DFT results

SevenNet-0 (machine-learned potential) predicts that Hf1 O8 Si2 Zr1 (space group #6) has a heat of formation of -2.97 eV per atom.

LDA gives Hf1 Mo1 O8 Zr2 (space group #115) (remark: doubtful: it includes the strain energy of another functional's geometry) a heat of formation of -3.33 eV per atom.